First-principles data

compound  case  functional  remark  ε(+6/+5) − E_VBM, a-InGaZnO4 [eV]
O vacancy with added S near the amorphous HfO2/amorphous InGaZnO4 interface  0.0 Å deep in a-HfO2, measured from interface 1  HSE06  one site in one model; one charge is only metastable; the glass itself may hold the carrier; the passivant doesn't stay bonded at the defect; the defect moves or rebonds away from this site; includes a wider rearrangement of the stack; this method missed its lab check  3.05